First-principles data

Calculations on arsenic at an interstitial site (Asᵢ) in β-Ga₂O₃ (space group C2/m) (in the lowest form on its migration path) with HSE (remark: a rival form or path lies close; not checked against measurements) yield a relaxation volume ΔV_rel of the +3 charge state, Fermi energy at the valence band edge of 21.7 Å^3 and a charge-state +3 relaxation volume, Fermi level pinned to the conduction band edge of 44.0 Å^3.